DFT-LDA run on Ba6SnPb2Ge3 (C2) (remark: doubtful: it includes the strain energy of another functional's geometry) finished: energy of mixing from Ba2SnGe and Ba2PbGe in the Amm2 structure = -0.024 meV/atom